DFT results

NbTi3LaN5 (0 0 1) (Pmmn) was studied in DFT (r2SCAN), where its surface formation energy equals 1.01 J/m^2.
CuAcTeSe (P21/c) was studied in r2SCAN+rVV10, where its density equals 7.80 g/cm³, its formation energy ΔEcp relative to the most competing phases equals 6 meV atom⁻¹ and its E_coh equals 4.72 eV atom⁻¹.